## the gas-phase dissociative ionization e⁻ + i-C3F7CN → i-C3F7 + CN⁺ + 2 e⁻, parent molecule: heptafluoroisobutyronitrile
ωB97M-V//ωB97X-D3(BJ) results
reaction threshold energy from thermochemistry at 0 K: 18.75 eV